Compound	Symmetry	Case	Theory	Density-of-states mass of the electrons by G0W0 [mₑ]
tetragonal Al₂GeN₄Zn	No. 121	-	G₀W₀@r2SCAN, with spin-orbit coupling where it matters, at 300 K	0.28
trigonal BaGe₄O₉	No. 150	start: r²SCAN, carriers: electrons	G₀W₀@r2SCAN, with spin-orbit coupling where it matters, at 300 K	0.36
trigonal Cd₃Se₂Te	No. 156	start: r²SCAN, carriers: electrons	G₀W₀@r2SCAN, with spin-orbit coupling where it matters, at 300 K	0.11
tetragonal Ag₂BInSe₄	No. 82	-	G₀W₀@r2SCAN, with spin-orbit coupling where it matters, at 300 K	0.13